First-principles data

r2SCAN+rVV10 run on cesium manganese bromide Cs2MnBr5 in P4/mmm, #123 finished: highest magnetic moment on any atom = 3.77 Bohr magnetons, magnetisation μ_0M = 0.00 T, FM stabilisation energy against the most favourable competing order = -49 meV per magnetic atom